DFT results

We ran RPBE on a single Co adatom on Cu(111) with Ti in a quarter of its top layer (remark: not checked against measurements; the search for paths was incomplete; the adatom is metastable, as it's lower once it enters or rearranges the surface; the program warned about an electronic state; functionals disagree on its spin; the added element's arrangement is assumed) and found that its surface exchange barrier is 0.670 eV.